Calculated properties

Formula  Symmetry  Case  Method  Remark  Result  lab value
MgZnO2  R-3m  (11-20) surface, 9.0 Å film  DFT-PBE  -  ionization potential (IP) 4.9 eV  -
indium gallium aluminum phosphide (InGa2Al3P6)  P31m  neutral antisite indium on the aluminum sublattice, 36-atom host supercell, chemical potentials taken from the elemental phases  WC  doubtful: it includes the strain energy of another functional's geometry  defect formation energy 0.7 eV  -
PtS2  P-3m1  sheet, 4 layers  DFT (LDA)  -  conduction band minimum below the vacuum level 5.2 eV  -
MnP-type rhodium monogermanide  -  (0 0 1) surface plane, 6.5 Å thick  DFT-PBE  -  average nearest-neighbor distance 2.462 angstrom; slab thickness between the outermost nuclei 5.449 angstrom; shortest nearest-neighbor distance 2.459 angstrom  -
Ge2Bi2S2Te3  Cm  -  DFT-PBEsol  -  E_form -0.1 eV/atom  -
CSi3  Cm  -  SevenNet-l3i5 (machine-learned potential)  -  V/N 15 Å³ per atom  -
Mg3ZnSnSiO8  R3m  -  DFT-r2SCAN  -  V/N 10 Å³ per atom  -
nickel cobalt sulphide  I41/amd  -  DFT-PBEsol  -  D(E) averaged from about 0.4 eV below to about 0.4 eV above E_F 0.520 states/eV per atom  -
GeCrTe3  R-3  freestanding sheet, layer count 2  PBE+D3(BJ)  -  cleavage energy 0.5 J/m²  -
aluminum gallium arsenide (Al3GaAs4)  P-43m  -  MACE-MPA-0 (machine-learned potential)  -  V/N 23 Å³ per atom  -
calcite-type aluminium orthoborate  -  mercury atom occupying an aluminum lattice site, substituted fraction x = 1/8  DFT-r2SCAN  doubtful: it includes the strain energy of another functional's geometry  substitution energy E_sub 10.1 eV  -
B2 LiPd  -  silver atom occupying a palladium lattice site, substituted fraction x = 1/16  vdW-DF2  doubtful: it includes the strain energy of another functional's geometry  substitution energy E_sub 0.3 eV  -
Sn2S3Te  R-3m  neutral tellurium vacancy defect, 24-atom host supercell, chemical potentials taken from the elemental phases  DFT-r2SCAN  doubtful: it includes the strain energy of another functional's geometry  defect formation energy 0.8 eV  -
orthorhombic silicon(IV) sulfide  -  oxygen atom occupying a sulfur lattice site, substituted fraction x = 1/24  PBE+D3(BJ)  -  substitution energy E_sub -2.4 eV  -
Mg2SnSiN4  I-4  (1 0 0) surface plane, 7.1 Å thick  DFT (LDA)  -  vacuum work function 5.5 eV  -
HfZrSi2S2  P4mm  -  r2SCAN+rVV10  -  V/N 17 Å³ per atom  -
intermetallic AuIn2  Fm-3m  (1 1 1) surface plane, 3.8 Å thick  PBE+D3(BJ)  -  vacuum work function 4.0 eV  -
Si2CGe  P3m1  (11-20) surface, 6.8 Å film  WC  -  ionization potential (IP) 4.4 eV  -
ScInGa2O6  P-3m1  neutral Ga vacancy, 30-atom cell, from the pure elements  DFT-PBE  doubtful: it includes the strain energy of another functional's geometry  defect formation energy 9.1 eV  -
VMn  Pm-3m  -  DFT-PBEsol  -  D(E) averaged from about 0.2 eV below to about 0.2 eV above E_F 0.348 states/eV per atom; mean magnitude of the group velocity on the Fermi surface 5.313 10⁵ m/s  -
calcium yttrium silver germanide (CaYAgGe)  C2/m  -  DFT-PBE  -  D(E) averaged from about 0.2 eV below to about 0.2 eV above E_F 0.626 states/eV per atom  -
lithium aluminum tantalum oxide (Li4AlTaO6)  Amm2  -  DFT-PBEsol  -  E_form -2.5 eV/atom  -
Ni3Sn2Sb2  C2/m  (001) surface, 10.2 Å film  DFT-PBEsol  -  vacuum work function 4.5 eV  -
zinc-blende gallium monophosphide  -  -  PBEsol+D3(BJ)  -  theoretical E_gap 1.4 eV  band gap = 2.27 eV
KHg2  Imma  Sr substituting for K, 1 in 8  DFT-r2SCAN  -  D(E) averaged from about 0.4 eV below to about 0.4 eV above E_F 0.485 states/eV per atom  -
strontium vanadium ruthenium oxide (Sr3VRuO7)  I4mm  neutral vanadium interstitial, 24-atom host supercell, chemical potentials taken from the elemental phases  DFT-r2SCAN  doubtful: it includes the strain energy of another functional's geometry  defect formation energy 3.2 eV  -
hafnium cobalt nickel silicide (HfCoNiSi2)  C2/m  -  DFT-r2SCAN  doubtful: a missing or small moment may come from starting with too little spin, or none  D(E) averaged from about 0.4 eV below to about 0.4 eV above E_F 0.581 states/eV per atom  -
SbI3Cl8  P-1  -  DFT (LDA)  doubtful: it includes the strain energy of another functional's geometry  E_form -0.7 eV/atom  -
niobium selenide (Nb2Se3)  P21/m  (0 1 0) surface plane, 3.4 Å thick  DFT-r2SCAN  -  conduction band minimum below the vacuum level 4.7 eV  -
SiGe5C6  P31m  nitrogen atom occupying a carbon lattice site (site 2 of 3), substituted fraction x = 1/18  DFT-PBEsol  -  substitution energy E_sub 0.4 eV  -
HfZrSi2Se2  P4mm  -  DFT-PBE  -  highest zone-center phonon frequency of the computed cell 392.4 cm^-1  -
Si5C  I-4m2  -  DFT-PBEsol  -  lattice constant a 3.567 angstrom; cell parameter along the c axis 15.40 angstrom  -